- Ag4SiGeTe6 [Cm]: WC (remark: doubtful: it includes the strain energy of another functional's geometry) energy of formation 0.06 eV per atom
- B₇N₄P₃ [Imm2]: r²SCAN+D3(BJ) energy of formation -0.50 eV per atom
- VInMgCl₆ [P312]: optB88-vdW (remark: doubtful: it includes the strain energy of another functional's geometry) energy of formation -1.67 eV per atom
- WCaSrO₅ [P1]: LAK (remark: doubtful: it includes the strain energy of another functional's geometry) energy of formation -2.95 eV per atom
- Al₆AuLa [P4/mmm]: r²SCAN energy of formation -0.43 eV per atom
- Ni₄Mn₄Pd₄CoFe₃ [P2/m]: GGA-PBEsol (remark: doubtful) energy of formation 0.05 eV per atom
- PbO₂ [C2/m]: LDA (remark: doubtful: it includes the strain energy of another functional's geometry) energy of formation -1.02 eV per atom [observed: PbO2 (P42/mnm): formation enthalpy = -276.65 kJ/mol (298 K)]
- V4Se7S [P3m1]: rVV10 energy of formation -0.68 eV per atom
- GaCr₂C [R3̄m]: r²SCAN (remark: doubtful: it includes the strain energy of another functional's geometry) energy of formation 0.01 eV per atom
- Pt₅B₂ [C2/c]: r²SCAN+SOC (remark: doubtful: it includes the strain energy of another functional's geometry) energy of formation -0.18 eV per atom
- In9GaSnPb [Pmm2]: PET-OMAD-S (machine-learned potential) (remark: doubtful: it relaxed to a cell whose proportions differ from the given one's by over 8%) energy of formation 0.02 eV per atom
- Ni₅Pt₄Fe₂Mn₂ [Cm]: SOGGA (remark: doubtful: it includes the strain energy of another functional's geometry) energy of formation -0.11 eV per atom
- BaPtGaPbGe [Aem2]: optB88-vdW energy of formation -0.64 eV per atom
- OsRuBa₆N₆O [R3]: GGA-PBEsol energy of formation -0.85 eV per atom
- ZnCu₂SiSSe₃ [Cm]: r²SCAN energy of formation -0.53 eV per atom
- Au₃Pd₂Ca₂ [C2/m]: HSE06 (remark: doubtful: it includes the strain energy of another functional's geometry) energy of formation -0.69 eV per atom
- ZnMgSSe [Cm]: GGA-PBEsol energy of formation -1.01 eV per atom
- Al₂Mo₅Ti [P4̄m2]: WC (remark: doubtful: it includes the strain energy of another functional's geometry) energy of formation -0.26 eV per atom
- Pt8Ge [I4/mmm]: r²SCAN energy of formation -0.09 eV per atom
- YGeS [P4/nmm]: r²SCAN energy of formation -1.55 eV per atom
- SrBa₃ [C2/m]: r²SCAN energy of formation 0.03 eV per atom
- Co₅TaTi₄ [P4/mmm]: BEEF-vdW (remark: doubtful: it includes the strain energy of another functional's geometry) energy of formation -0.33 eV per atom
- Ti₂PSe₂ [R3̄m]: OFR2 (remark: doubtful: it includes the strain energy of another functional's geometry) energy of formation -1.23 eV per atom
- ZnSr₂NP [P2₁/m]: r²SCAN energy of formation -0.97 eV per atom